Computed values

1. adsorbed SiH3SiH2 on tetragonal MoSi2(112) (Si termination, 7.3 O/nm² preadsorbed), slab cell with a surface area of 1.24 nm²: RPBE//rev-vdW-DF2 (remark: the same calculation in rev-vdW-DF2 missed its lab check on clean surfaces; the surface itself rearranges; the layer rearranges into a lower form than its reference; may include a further rebuilding of the surface) formation energy (against SiH4(g) and H2(g)) -0.26 eV, change in adsorption energy from the clean surface (positive if weaker) 0.11 eV
2. OCCH2CO adsorbed on the Ir (100) facet: optB88-vdW//rev-vdW-DF2 (remark: the same calculation in rev-vdW-DF2 missed its lab check) formation energy (against H2O(g), CH4(g) and H2(g)) 3.01 eV
3. CHCHCHCHC adsorbate on the Si termination of HfSi(210) (axis convention b < c < a): optB88-vdW//rev-vdW-DF2 (remark: the same calculation in rev-vdW-DF2 missed its lab check) formation energy (against CH4(g) and H2(g)) 5.02 eV
4. As monovacancy near the interface of HfO2-capped, Ga-terminated GaAs(001), 7.6 Å into the GaAs from interface 1, the upper cation-terminated (001) face of GaAs against HfO2, at a site bonded to 4 Ga, Fermi level at the VBM of GaAs, against grey As: HISS (remark: one site in one model; the defect moves or rebonds away from this site; not checked against measurements) formation energy (charge -3) 7.54 eV
5. BHN(C(CH3)(NCH3))(CH3) on Ru(10-11): optB88-vdW//rev-vdW-DF2 (remark: the same calculation in rev-vdW-DF2 missed its lab check; some starts fell apart, so it may be short-lived) formation energy (against BH3(g), NH3(g), CH4(g) and H2(g)) -0.15 eV
6. Si vacancy near the SiO2/Si0.75Ge0.25(110) interface (Si0.75Ge0.25 strained to Si), 0.8 Å from interface 2 on the Si0.75Ge0.25 side, 1×O + 3×Si neighbours, ε_F at the Si0.75Ge0.25 VBM, vs. Si: HISS (remark: one site in one model; includes a wider rearrangement of the stack; its rebonding leaves an atom further out short of a bond; not checked against measurements) formation energy (charge +1) 3.31 eV
7. H interstitial near the SiO2/GaN(1-100) interface, 4.6 Å into the amorphous SiO2 from interface 1, bonded to 1 O at charge +1, bonded to 1 Si at charge -1, Fermi level at the VBM of GaN, against H2 molecules: HISS (remark: one site in one model; its depth differs with its charge; not checked against measurements) formation energy (charge +1) -2.61 eV, formation energy (charge -1) 5.51 eV
8. SiHI2 adsorbed on Si-terminated CoSi2(111) precovered with 2.7 Me-amd per nm², 1.49 nm² cell, Me-amd: N,N'-dimethylacetamidinate: r2SCAN+rVV10//rev-vdW-DF2 (remark: the same calculation in rev-vdW-DF2 missed its lab check on clean surfaces; the layer rearranges into a higher form than its reference, and a lower one may exist; the layer has a lower arrangement that the search missed) formation energy (against HI(g), SiH4(g) and H2(g)) -2.42 eV
9. one C atom replacing Si in the vicinity of the SiO2/4H-SiC(11-20) interface, 4.8 Å into the amorphous SiO2 from interface 2, at a site bonded to 4 O, Fermi level at the VBM of 4H-SiC, against graphite and Si: HISS (remark: one site in one model; not checked against measurements) formation energy (charge 0) 6.52 eV
10. an O vacancy in amorphous In-Ga-Zn oxide (In:Ga:Zn = 10:1:1), mean over 10 sites with 4 In around the O site, Fermi level at the conduction band minimum, against ½O2: DFT-HSE06 (remark: a learned potential made the glass; not checked against measurements) formation energy (charge +2) 2.26 eV
11. vacant Ga site near the interface of pseudomorphic Al0.25Ga0.75N on GaN(0001), 4.2 Å into the Al0.25Ga0.75N from interface 1, the Ga face, (0001), of GaN against Al0.25Ga0.75N, at a site bonded to 4 N, Fermi level at the VBM of GaN, against α-Ga: DFT-r2SCAN (remark: one site in one model; a broken-symmetry spin state; not checked against measurements) formation energy (charge +1) 7.42 eV
12. CH3C(CH)NC(CH2)NC(CH2)CH2 adsorbate on Al/Cu-terminated η2-CuAl(001) slab (axes b < c < a): RPBE//rev-vdW-DF2 (remark: the same calculation in rev-vdW-DF2 missed its lab check) formation energy (against CH4(g), NH3(g) and H2(g)) 11.05 eV